Simulation summary

Ziman's formula (on r2SCAN's electron-phonon coupling, with PBEsol's spin-orbit correction) run on cubic Pt3RhSc4 [Im-3m], spin-orbit: if heavy finished: phonon-limited TCR at room temperature (r2SCAN, including any SOC correction) = 0.343 % per K
r2SCANh run on KTaWO6 [P3] finished: calculated lowest direct bandgap = 5.20 eV, calculated fundamental gap including spin–orbit effects = 5.07 eV, ρ = 5.92 g/cm3, energy relative to competing phases = 62 meV per atom
r2SCAN meta-GGA run on rhombohedral NiV3Zr2 [R-3m] finished: volume per atom = 16.0 Å^3/atom
r2SCAN+rVV10 run on Al6Sb4Te3 [Cc] finished: lattice thermal conductivity κa at room temperature from r2SCAN BTE calculations = 7.62 W/(m K), lattice thermal conductivity along the b axis at room temperature (BTE, r2SCAN) = 4.05 W/(m K), phonon thermal conductivity along the c axis at room temperature from r2SCAN Boltzmann transport calculations = 8.22 W/(m K), phonon mean free path at 50% cumulative lattice thermal conductivity at room temperature (BTE, r2SCAN) = 186.8 nm, isotope-pure κph at room temperature, averaged over directions (BTE, r2SCAN) = 6.97 W/(m K), Γ_4ph/Γ_total of heat-carrying phonons at room temperature (r2SCAN, BTE) = 13.4 %
r2SCAN meta-GGA run on TmZr3 [P63/mmc] (remark: 4f moments left out) finished: net spin moment = 0.00 μ_B/atom
r2SCAN meta-GGA run on tetragonal Zn2Au [I4/mmm], (211)-oriented surface finished: surface formation energy = 0.75 J/m2
r2SCAN meta-GGA run on TlFe2Te2 [Cmmm] finished: incompressibility = 35 GPa
r2SCAN with the coupling to phonons run on HfZrN2 [P63/mmc] finished: Sommerfeld constant γ from r2SCAN = 0.63 mJ/(mol K²)
r2SCAN+DMFT at 600 K with a fixed double counting run on monoclinic AlCr2Ge3 [C2], double counting: fixed, bands: r2scan, kelvin: 600 finished: resistivity change with the assumed scattering rate scaled by 0.1 = 30 %, electronic thermal conductivity κe in the paramagnetic state at 600 K from DMFT = 3.7 W/(m K)
r2SCAN, from the optical spectrum run on tetragonal InHg [I41md] finished: plasma frequency of the conduction electrons = 7.61 eV
Boltzmann equation in PET-MAD, on a structure that the potential relaxed and DFT didn't run on trigonal GaLiAs [P-3m1], temperature: 300 finished: mean phonon thermal conductivity κph at room temperature from the Peierls-Boltzmann equation with a learned interatomic potential = 8.79 W/(m K), largest principal value of the lattice thermal conductivity tensor at room temperature (machine learning interatomic potential, phonon BTE) = 8.86 W/(m K), lowest principal lattice thermal conductivity (LTC) at room temperature from a phonon BTE calculation with a machine learning potential (MLP) = 8.64 W/(m K), max/min LTC anisotropy at room temperature (MLIP-BTE) = 1.02, Tr(κL)/3 of the isotope-pure crystal at room temperature from the phonon Boltzmann equation with an ML interatomic potential = 8.85 W/(m K), average phonon linewidth-to-frequency ratio at room temperature from the Boltzmann transport equation with a machine-learned interatomic potential = 1.69 %
r2SCAN+rVV10 run on monoclinic VS3 [P21/m] finished: phonon mean free path at 50% cumulative lattice thermal conductivity at room temperature (BTE, r2SCAN) = 27.9 nm, Γ_4ph/Γ_total of heat-carrying phonons at room temperature (r2SCAN, BTE) = 15.0 %